DFT results

- amorphous InGaZnO4 of low density (5.24 g/cm³), O atom (neighbours Zn at 2.07 Å (which has 4 O), Zn at 2.07 Å (4 O), In at 2.09 Å (4 O), In at 2.21 Å (5 O); 2.73 Å from the defect) at an O vacancy (charge +2; the missing O was bonded to 2 In, 1 Ga and 1 Zn; nearest metals Zn at 1.9 Å, Ga at 2.0 Å, In at 2.3 Å, In at 3.1 Å and In at 3.6 Å): r2SCAN (remark: such values missed their lab check; a learned potential made the glass; includes a lasting rearrangement of the glass; the sign means little, as η is near 1) quadrupole coupling C_Q of ¹⁷O -2.37 MHz, field-gradient asymmetry η 0.96